Computed values

Ti3C2Si (space group P63/mmc), N substituting for C, 8.33% N by GGA-PBEsol => DOS near E$_{F}$ (about ±0.4 eV) 0.310 states/eV per atom
ordered W$_{0.5}$Mo$_{0.5}$(010) slab (space group Cmmm), film thickness 4.5 Å by GGA-PBE => surface energy per unit area 2.92 J m-2
CaZrO$_{3}$ (space group P3m1), neutral O self-interstitial, +2% biaxial epitaxial strain on (0001) (ordered-phase indexing), 30-atom simulation cell by LDA => largest displacement magnitude among host-lattice atoms 0.544 Å
In, film with its surfaces parallel to the (001) planes, with a thickness of about 11 Å by GGA-PBEsol => electron work function 4.11 eV
Cd2GaTaP4 (space group Pmm2) by GGA-PBEsol => a-axis length 3.940 Å, length of lattice vector b 8.010 Å, cell parameter along the c axis 5.818 Å
ordered Ta$_{0.5}$Nb$_{0.5}$P (space group Imm2), neutral Ta-site vacancy, 36 atoms per supercell, pure elements as reference by MS2 (remark: doubtful: it includes the strain energy of another functional's geometry) => E$_{form}$ 4.49 eV
Zr2CN (space group P4/mmm), (110) surface, 6.9 Å film by GGA-PBE => electron work function 2.86 eV
Cu$_{3}$Au$_{5}$ (space group I4/mmm), neutral Au antisite on the Cu site (next to 8 Au and 4 Cu), periodic cell with 32 atoms by GGA-PBEsol => mean outward displacement of first-shell atoms from the defect site 0.048 Å, largest displacement magnitude among host-lattice atoms 0.073 Å
BAs (space group P6$_{3}$/mmc), two-dimensional structure, 1 ML by rVV10 => VBM depth below vacuum 4.97 eV
WAu$_{3}$ (space group Fm$\bar{3}$m) by RPBE => V/N 17.8 Å³ per atom
β-Ge$_{3}$N$_{4}$(0001) slab, film thickness 7.8 Å by LDA => calculated direct gap E$_{g}$,dir 0.561 eV
Sn$_{3}$GeSi$_{2}$N$_{8}$ (space group Pm), neutral Li interstitial, periodic cell with 28 atoms by PBE+D3 => calculated widest gap in the density of states around E$_{F}$ 1.044 eV, calculated E$_{gap}$ (HOMO-LUMO) 0.000 eV
CdHgPCl (space group R3m) by PET-MAD-S 1.6+D3(BJ) (machine-learned potential) => elastic stiffness constant C$_{44}$ 3.78 GPa, Poisson's ratio (Voigt–Reuss–Hill average) 0.371
orthorhombic CuSe$_{2}$, neutral H interstitial, 24-atom supercell, Se-rich conditions by GGA-PBE (remark: doubtful: it includes the strain energy of another functional's geometry) => E$_{form}$ 0.81 eV
HfSeTe (space group P3m1) by rSCAN => DOS near E$_{F}$ (about ±0.2 eV) 0.144 states/eV per atom
Si$_{3}$C (space group R3m) by GGA-PBE => a-axis length 3.405 Å, cell parameter along the c axis 17.70 Å, calculated density 2.697 g/cm3, average nearest-neighbour interatomic distance 2.031 Å, minimum atomic pair distance r$_{min}$ 1.919 Å
Al3B2P5 (space group Imm2), (100) surface, 7.2 Å film by PET-OMAD-S (machine-learned potential) => surface energy per unit area 1.04 J m-2
ordered GeS$_{0.2}$Te$_{0.8}$(010) slab (space group Cm), film thickness 8.3 Å by GGA-PBE => conduction band minimum below the vacuum level 4.01 eV
lonsdaleite (C) (space group P6$_{3}$/mmc), (0001) face, film thickness: 6.2 Å, termination: H by LDA (remark: doubtful: it includes the strain energy of another functional's geometry) => E$_{surf}$ with the bulk solid and H$_{2}$ molecules as reference states -1.124 J m-2
HfNbCN (space group R3m) by GGA-PBE => V/N 11.6 Å³ per atom
awaruite (Ni$_{3}$Fe) by GGA-PBEsol => net magnetic moment μ 1.19 μB per atom; vs expt.: saturation moment per atom = 1.2 μB (Cu3Au type, 0 K, ordered state)
ordered Sc$_{2}$In$_{0.5}$Ga$_{0.5}$(11$\bar{2}$0) slab (space group P$\bar{6}$m2), film thickness 9.9 Å by GGA-PBE => surface energy per unit area 1.13 J m-2
C1b MnCoSb, substitutional Ag on the Co site, sublattice concentration 1/8 by GGA-PBE => ΔE$_{sub}$ 1.20 eV
Ti$_{2}$VN$_{3}$(001) slab (space group I4/mmm), film thickness 12.5 Å by r²SCAN => average nearest-neighbour interatomic distance 2.038 Å, slab thickness d between the centres of the outermost atoms 10.64 Å, minimum atomic pair distance r$_{min}$ 1.943 Å